Within r²SCAN+rVV10, a C atom (in C8H8O2Ru; bonded to H, 2 C and Ru; one of 4 alike) of reacted tricarbonyl(1,3-cyclohexadiene)ruthenium (split into C8H8O2Ru (on Cu) and CO (on Cu)) on clean Cu(111) (coverage 1.14 per nm²) (remark: other products may be lower) is found to have an internuclear distance of the carbon-hydrogen bond of 1.09 angstrom, a length of the shortest carbon–carbon bond of 1.42 angstrom, a largest bonded C–C distance of 1.51 angstrom, an internuclear distance of the carbon-ruthenium bond of 2.31 angstrom and a z coordinate relative to the highest non-hydrogen atom of the slab without adsorbate of 3.0 angstrom.